Calculated properties

Compound & Space group & System & Theory & Remark & Result \\
\hline
gas-phase reaction [GaCl2(OAc)]2 → 2 GaCl2(OAc) & - & - & ωB97M-V//PBE0-D3(BJ) & not checked against measurements & reaction Gibbs free energy at 298 K and 1 bar 52 kJ mol⁻¹; reaction Gibbs free energy at 500 K and 1 bar 10 kJ mol⁻¹; reaction Gibbs free energy at 700 K and 1 bar -31 kJ mol⁻¹ \\
Q³ α-cristobalite SiO$_2$(101) surface (4.9 SiOH nm⁻²) & - & band of the O-H stretch of weakly hydrogen-bonded OH bonded to Ru and Si (one mode per cell) at the reacting site after the step O-Ru(EtCp)* + N2H4 → O-Ru(NHNH2)* + EtCpH (earlier: Ru(EtCp)(dmpd) binds at O-H and loses dmpd as Hdmpd; dmpd = 2,4-dimethylpentadienyl), cell area 1.6 nm² & DFT-PBEsol & such values missed their lab check in r2SCAN+rVV10; the product may have lower forms & wave number (harmonic) 3346 1/cm \\
aqueous conversion of [Pd(C2H7NO)2]²⁺ (square planar, singlet, ligand bound by 2 alcohol OH and 2 amine N, protonated at coordinated alcohol O ×2) to [Pd(C2H7NO)2(H2O)]²⁺ (square planar, singlet, ligand bound by 1 alcohol OH and 2 amine N, protonated at alcohol O and coordinated alcohol O) & - & balanced by liquid water; ligand, in any protonation state: ethanolamine & ωB97M-V/SMD//B3LYP-D4 with no outer waters & not checked against measurements & Gibbs energy change under standard-state conditions at 25 °C 12.8 kJ mol⁻¹ \\
gaseous CH2BrI & - & name: bromoiodomethane & binary-encounter-Bethe (BEB) theory on G0W0 levels//ωB97X-D3(BJ) & not checked against measurements & total EI cross section (10 eV) 0.0322 Å²; total EI cross section (12 eV) 1.16 Å²; total EI cross section (15 eV) 3.22 Å²; total EI cross section (20 eV) 6.31 Å²; total EI cross section (30 eV) 10.1 Å²; total EI cross section (50 eV) 12.4 Å² \\
cleavage by F⁻ with NH$_4$⁺ of the Si–O bond of Si(NH$_2$)$_3$–OSiH$_3$, a silicon oxynitride cluster, in aqueous medium & - & 3 additional explicit water molecules, 1 M preassociated etchant, associative pathway & ωB97M-V/SMD//B3LYP-D4 & this method missed its lab check & reactant-complex free energy at 25 °C, referenced to the free reactants 33.6 kJ mol⁻¹; activation free energy ΔG‡ from the isolated reactants to TS1 at 25 °C (H transfer with formation of the Si-O bond) 55.2 kJ mol⁻¹; free-energy difference at 25 °C (first intermediate, an adduct, minus separated reactants) -2.6 kJ mol⁻¹; ΔG(separated reactants → TS2) at 25 °C (H transfer) 12.3 kJ mol⁻¹; Gibbs free energy of the second intermediate (adduct) relative to the separated reactants at 25 °C -19.5 kJ mol⁻¹; free energy of the Si–F bond-forming transition state TS3 relative to the isolated reactants at 25 °C 22.0 kJ mol⁻¹ \\
amorphous indium gallium zinc oxide with an atomic ratio of In:Ga:Zn = 3:2:1 & - & O atom (bonded to 1 In and 2 Ga at 1.86 to 2.09 Å), pristine structure from quench run 5 & DFT-r2SCAN & such values missed their lab check; a learned potential made the glass & NQCC C_Q for ¹⁷O 4.81 MHz; EFG tensor asymmetry 0.58 \\
amorphous indium gallium zinc oxide with an atomic ratio of In:Ga:Zn = 1:1:4 & - & O atom (bonded to 4 Zn; to 3 Zn without the defect; 3.91 Å from the defect) at an O vacancy with one H 2.9 Å away (charge -1; as H on metal; the missing O was bonded to 4 Zn; the metals nearest to the vacant site are Zn at 1.1 Å, Zn at 1.6 Å, Zn at 2.2 Å, Zn at 3.2 Å and Zn at 3.3 Å) & HSE06 on r2SCAN geometries & such values missed their lab check; a learned potential made the glass; metals trap two of the electrons, and in HSE06 such forms are almost never as stable as charge +1; includes a lasting rearrangement of the glass & NQCC C_Q for ¹⁷O 1.39 MHz \\
dissociation of adsorbed CH$_3$CH(CH$_3$)OH into adsorbed CH$_3$CH(CH$_2$)OH and H on Mo(110) at an EtCp precoverage of 2.3 nm⁻² & - & surface cell area 1.75 nm² & r2SCAN+rVV10//rev-vdW-DF2 & the same calculation in rev-vdW-DF2 missed its lab check on clean surfaces' barriers; the clean surface's cell may differ in width & change in apparent activation energy relative to the clean surface, both measured from the gas phase 0.71 eV \\
ScAl$_3$ & Pm$\bar{3}$m & vacancy-mediated migration of K, substitutional on the Al site, paired with V_Al & optB86b-vdW on r2SCAN geometries & not checked against measurements; activation energies built on it missed their lab check & E$_m$ (3D) 1.64 eV; highest transition-state energy among the impurity hops, referenced to the ground-state impurity–vacancy complex 1.64 eV \\
interstitial-type O defect near the boundary of non-crystalline Al$_2$O$_3$ on non-crystalline In$_3$GaZn$_2$O$_8$ & - & 2.8 Å from interface 1 on the amorphous In$_3$GaZn$_2$O$_8$ side, bonds to 1 In, 1 O, 1 Zn in charge state +2 and to 1 Al, 2 In, 1 Zn in charge state -2 & TASK & one site in one model; shallow levels aren't counted; its depth differs with its charge & equilibrium charge state for E$_F$ = E$_{VBM}$ of a-In$_3$GaZn$_2$O$_8$ 1 e; defect charge state with the Fermi level at the conduction band edge of amorphous In$_3$GaZn$_2$O$_8$ -2 e \\
Ru(Me-amd)2(CO)2 adsorbed on Ru(0001) precovered with 5.0 CH3 per nm² & - & 1.59 nm² cell, Me-amd: N,N'-dimethylacetamidinate & RPBE//rev-vdW-DF2 & the same calculation in rev-vdW-DF2 missed its lab check on clean surfaces & adsorption energy E$_{ads}$ (negative = bound) 1.70 eV \\
C11b WSi$_2$ with Ru substituted on W sites at the (114)[1$\bar{1}$0] symmetric tilt grain boundary & - & 0.82 nm² per solute atom & DFT-PBEsol & not checked against measurements & Rice-Wang embrittlement energy per solute atom, signed negative for embrittlers and positive for cohesion enhancers, solute at its lowest-energy site on either fracture surface -0.26 eV \\
gaseous CrCp(CO)2(NO) & - & name: dicarbonyl(cyclopentadienyl)(nitrosyl)chromium & PBE0-D3(BJ)//ωB97X-D3(BJ) & not checked against measurements & E(neutral) − E(anion) at the anion's equilibrium geometry 1.64 eV \\
wurtzite GaN & P63mc & Fe on Ga's site next to interstitial N, net spin 3 μB at charge +1 and 4 μB at charge 0, in a metastable form at charge +1 & DFT-r2SCAN & may be a broken-symmetry spin state; such energies were too low in their lab check & classical (Franck-Condon) emission energy for radiative electron capture at charge +1 0.86 eV; Franck-Condon photoionization energy for electron release from charge 0 1.91 eV; vertical emission energy for radiative hole capture at charge state 0 0.45 eV; vertical hole photoionization energy of the defect in charge state +1 1.50 eV \\
reaction Rh(C2H4)2(acac)* → Rh(C2H4)2* + acac* on Rh(111) precovered with 10.2 O per nm² & - & 1.57 nm² cell, acac: acetylacetonate & harmonic transition-state theory on rev-vdW-DF2 & this method missed its lab check on clean surfaces' barriers; includes a transfer of charge that depends on the cell, and is probably overstated; may be too fast, as any rise to the separated fragments isn't counted & log₁₀ of the forward rate constant k$_f$ (s⁻¹) at 200 °C -3.9; log₁₀ of the forward rate constant k$_f$ (s⁻¹) at 300 °C -0.8; log₁₀ of the forward rate constant k$_f$ (s⁻¹) at 400 °C 1.4 \\
bare Ta(110) & - & S atom (bonded to 4 Ta of the surface) of reacted H2S (split into S (on Ta) and 2 × H (on Ta)), coverage 0.81 per nm² & RPBE ΔSCF on r2SCAN+rVV10 geometries & other products may be lower & S 2p3/2 core-level binding energy relative to E$_F$ (calibrated against one experimental peak) 161.55 eV \\